Computed values

DFT (LDA) run on (110) HfTiCu surface (space group P4/nmm), 8.6-Å-thick slab (remark: doubtful: it includes the strain energy of another functional's geometry) finished: surface energy = 2.4 J/m²
DFT-r2SCAN run on (100) GaB2P3 surface (space group Imm2), 6.7-Å-thick slab finished: surface energy = 1.2 J/m²
vdW-DF-C09 run on (010) Na2CrF4 surface (space group P21/c), 4.7-Å-thick slab (remark: doubtful: it includes the strain energy of another functional's geometry) finished: surface energy = 0.5 J/m²
DFT-PBEsol run on (110) Pb7S3Se4 surface (space group C2/m), 8.3-Å-thick slab finished: surface energy = 0.4 J/m²
DFT-PBEsol run on (001) Mn3Co2 surface (space group C2/m), 11.6-Å-thick slab (remark: doubtful) finished: surface energy = 3.5 J/m²
r2SCAN+D3(BJ)-ATM run on Sr2PdIn2Sn4 (space group I4/mmm), (101) surface, 22.7 Å film finished: surface energy = 0.6 J/m²
DFT-HSE06 run on RaTe (space group Fm-3m), (001) surface, 10.7 Å film finished: surface energy = 0.2 J/m²
DFT-HSE06 run on (100) SrAu4ZnIn surface (space group I-4m2), 3.5-Å-thick slab (remark: doubtful: it includes the strain energy of another functional's geometry) finished: surface energy = 0.9 J/m²
r2SCAN+D3(BJ) run on (11-20) ordered In0.5Ga0.5P0.5Sb0.5 surface (space group P3m1), 4.2-Å-thick slab (remark: doubtful: it includes the strain energy of another functional's geometry) finished: surface energy = 0.4 J/m²
DFT-r2SCAN run on (10-11) YScO3 surface (space group R-3), 13.6-Å-thick slab finished: surface energy = 1.8 J/m²
r2SCAN+SOC run on (101) Ta4W5 surface (space group I4/mmm), 6.1-Å-thick slab (remark: doubtful: it includes the strain energy of another functional's geometry) finished: surface energy = 3.6 J/m²
DFT-PBEsol run on Zr3CoBi (space group P21/m), (100) surface, 13.5 Å film finished: surface energy = 1.2 J/m²
vdW-DF3-opt1 run on (001) La3Ag3In surface (space group P-1), 14.6-Å-thick slab (remark: doubtful: it includes the strain energy of another functional's geometry) finished: surface energy = 0.9 J/m²
DFT-PBEsol run on InSbTe4 (space group C2/m), (010) surface, 8.6 Å film finished: surface energy = 0.4 J/m²
MS0 run on (0001) hcp Sn surface (space group P63/mmc), 5.3-Å-thick slab finished: surface energy = 0.3 J/m²; vs experiment: Sn (phase not stated): mean surface energy = 0.685 J/m² (at high temperature, zero creep)
PET-OMat-S (machine-learned potential) run on (100) MoFeRhNi surface (space group I-4m2), 7.3-Å-thick slab finished: surface energy = 2.6 J/m²
DFT-HSE06 run on (110) Co4PdAl5 surface (space group P4/mmm), 4.0-Å-thick slab (remark: doubtful: it includes the strain energy of another functional's geometry) finished: surface energy = 2.4 J/m²
DFT-r2SCAN run on (010) Y2NiGe6 surface (space group Amm2), 5.9-Å-thick slab finished: surface energy = 1.2 J/m²
TM run on (110) BeZnTe2 surface (space group I-42d), 4.1-Å-thick slab (remark: doubtful: it includes the strain energy of another functional's geometry) finished: surface energy = 0.4 J/m²
DFT-r2SCAN run on (010) SnSi3C surface (space group Imm2), 3.8-Å-thick slab finished: surface energy = 1.1 J/m²
DFT-PBEsol run on Rb2NiS2 (space group Immm), (100) surface, 10.3 Å film finished: surface energy = 0.7 J/m²
OFR2 run on IrGaAl4 (space group I41/amd), (010) surface, 10.5 Å film (remark: doubtful: it includes the strain energy of another functional's geometry) finished: surface energy = 1.4 J/m²
optB88-vdW run on (110) Sr4Ca3 surface (space group I4/mmm), 9.7-Å-thick slab (remark: doubtful: it includes the strain energy of another functional's geometry) finished: surface energy = 0.4 J/m²
PET-OMAD-S (machine-learned potential) run on (100) Ba8Au2P surface (space group C2/m), 19.9-Å-thick slab finished: surface energy = 0.1 J/m²
DFT-HSE06 run on (100) ScGeSe surface (space group P4/nmm), 9.2-Å-thick slab (remark: doubtful: it includes the strain energy of another functional's geometry) finished: surface energy = 1.1 J/m²
r2SCAN+D3(BJ)-ATM+SOC run on (101) AuGaSe2 surface (space group I-42m), 5.1-Å-thick slab (remark: doubtful: it includes the strain energy of another functional's geometry) finished: surface energy = 0.4 J/m²
PET-OMAD-S (machine-learned potential) run on (001) Sc2InN surface (space group Cmcm), 4.5-Å-thick slab finished: surface energy = 1.1 J/m²
DFT-r2SCAN run on MgCd3Zn2S6 (space group P31m), (10-10) surface, 6.0 Å film finished: surface energy = 0.4 J/m²
WC run on (100) CaPd2PAs surface (space group I4mm), 8.4-Å-thick slab (remark: doubtful: it includes the strain energy of another functional's geometry) finished: surface energy = 1.1 J/m²
DFT-r2SCAN run on (010) In2SnTeO8 surface (space group Cmmm), 10.5-Å-thick slab finished: surface energy = 0.7 J/m²
DFT-r2SCAN run on (110) YSc2Al surface (space group P4mm), 11.7-Å-thick slab finished: surface energy = 1.1 J/m²
PBEsol+D3(BJ) run on (100) ordered Ga0.2Al0.8P0.8As0.2 surface (space group Imm2), 7.8-Å-thick slab (remark: doubtful: it includes the strain energy of another functional's geometry) finished: surface energy = 1.2 J/m²